Calculated properties

Within PBEsol, a single Si adatom on Mo(100) is found to have a nearest-neighbour distance to Mo at the saddle point for the most facile hop of 2.39 angstrom, a saddle-point height over the outermost atom of the clean surface, lowest-energy hopping path of 0.94 angstrom, a q_Bader at the saddle point of the easiest hop of -0.30 e and an adatom spin moment magnitude (Hirshfeld) at the lowest-barrier hopping saddle point of 0.00 Bohr magnetons.
Within r2SCAN+rVV10, a single Mo atom adsorbed on a two-monolayer pseudomorphic Mo film on Ru(0001) (remark: the adatom is partly embedded, or the surface buckles under it; the added element's arrangement is assumed) is found to have a nearest-neighbour distance to Mo at the preferred adsorption site of 2.39 angstrom, an adsorption height at the most stable site, measured from the clean surface's topmost atom of 1.77 angstrom, a net Bader charge at the lowest-energy adsorption site of -0.01 e and an adatom local spin magnetic moment, magnitude, by Hirshfeld analysis at the energetically most favourable site of 0.00 Bohr magnetons.